Simulation summary

Hf2NbCN2 (space group P3m1), neutral C interstitial, 24-atom cell, from the pure elements by LAK (remark: doubtful: it includes the strain energy of another functional's geometry) → defect formation energy 4.60 eV
silica (space group Ima2), neutral oxygen-site vacancy (V_O) (site 3 of 3), O-rich limit, 48-atom supercell by SevenNet-l3i5 (machine-learned potential) → defect formation energy 5.38 eV
Au-Sn compound Au5Sn (space group R32), neutral gold-site vacancy (V_Au) (next to 10 Au and 2 Sn), Sn-rich limit, 24-atom supercell by PET-OMAD-S (machine-learned potential) → defect formation energy 0.37 eV
In2PSb (space group P3m1), neutral P vacancy, 36-atom cell, from the pure elements by PBE → defect formation energy 1.70 eV
HfTiTe4 (space group P-3m1), neutral Ti-on-Te antisite (next to 3 Hf), 24-atom cell, from the pure elements by PBEsol (remark: doubtful: it includes the strain energy of another functional's geometry) → defect formation energy 3.41 eV
beta-indium(I) chloride, neutral fluorine interstitial (F_i), Cl-rich limit, 24-atom supercell by PET-MAD-S 1.6 (machine-learned potential) → defect formation energy -3.05 eV
In2AlSbAs2 (space group P3m1), neutral antimony-site vacancy (V_Sb), 24-atom supercell, elemental reference states by PET-OMat-S (machine-learned potential) → defect formation energy 1.38 eV
tetragonal Zn₂Mg₆BN (space group No. 123), neutral boron-on-zinc antisite defect, 40-atom host supercell, chemical potentials taken from the elemental phases by r²SCAN+rVV10 (remark: doubtful) → defect formation energy 1.59 eV
AlBN2 (space group P-4m2), neutral nitrogen-site vacancy (V_N), biaxially strained by -1.2% in the (001) plane, supercell of 64 atoms, pure-element chemical potentials by r2SCAN (remark: doubtful: it includes the strain energy of another functional's geometry) → defect formation energy 4.53 eV
lithium barium phosphide Li4BaP2 (space group I41/amd), neutral antisite lithium on the phosphorus sublattice (Li_P), 28-atom supercell, elemental reference states by MACE-MPA-0 (machine-learned potential) → defect formation energy 3.73 eV
scandium tantalum indium carbide ScTaInC (space group P63mc), neutral scandium-site vacancy (V_Sc), biaxially strained by +0.8% in the (0001) plane, supercell of 32 atoms, pure-element chemical potentials by PBEsol → defect formation energy 4.74 eV
barium aluminum tantalate (space group P4/mmm), neutral tantalum-site vacancy (V_Ta), 40-atom supercell, elemental reference states by PBEsol (remark: doubtful: it includes the strain energy of another functional's geometry) → defect formation energy 15.23 eV
ordered W0.5Mo0.5SSe (space group P-6m2), neutral antisite molybdenum on the tungsten sublattice (Mo_W), 24-atom supercell, elemental reference states by rev-vdW-DF2 (remark: doubtful: it includes the strain energy of another functional's geometry) → defect formation energy -0.42 eV
2H ε-gallium selenide, neutral hydrogen interstitial (H_i), Se-rich limit, 32-atom supercell by PBE+D3 (remark: doubtful: it includes the strain energy of another functional's geometry) → defect formation energy 1.33 eV
copper thiochromite (space group I41/amd), neutral copper-site vacancy (V_Cu), 28-atom supercell, elemental reference states by PBEsol → defect formation energy 1.20 eV
YLuB4C4 (space group P4/m), neutral carbon self-interstitial (C_i), 40-atom supercell, elemental reference states by PBEsol → defect formation energy 3.29 eV
WTaS2Se2 (space group P3m1), neutral antisite selenium on the tantalum sublattice (Se_Ta), 24-atom supercell, elemental reference states by PBE+D3(BJ) → defect formation energy 4.49 eV
ordered VSSe0.5Te0.5 (space group P3m1), neutral sulfur-site vacancy (v_S) (site 3 of 4), 36-atom supercell, elemental reference states by PBE+D3(BJ) → defect formation energy 1.92 eV
zirconium tin sulfide ZrSn3S8 (space group R-3m), neutral tin-site vacancy (V_Sn), 24-atom supercell, elemental reference states by PBE → defect formation energy 2.07 eV
Hf3Si3N8 (space group R3), neutral N vacancy (next to 2 Si), 28-atom cell, from the pure elements by PBE → defect formation energy 3.57 eV
ordered Mg0.25Zn0.75O (space group Pm), neutral antisite zinc on the magnesium sublattice (Zn_Mg), 32-atom supercell, elemental reference states by MACE-MPA-0 (machine-learned potential) → defect formation energy 2.41 eV
TaNbC2 (space group P3m1), neutral H interstitial, 36-atom cell, from the pure elements by PBEsol (remark: doubtful: it includes the strain energy of another functional's geometry) → defect formation energy 0.74 eV
Pt4TeS3Se4 (space group P3), neutral Pt-on-Se antisite (site 2 of 2), 36-atom cell, from the pure elements by SCAN (remark: doubtful: it includes the strain energy of another functional's geometry) → defect formation energy 0.81 eV
ordered Cd0.5Zn0.5S (space group R3m), neutral cadmium self-interstitial (Cd_i), 28-atom supercell, elemental reference states by PBE+D4 (remark: doubtful: it includes the strain energy of another functional's geometry) → defect formation energy 3.00 eV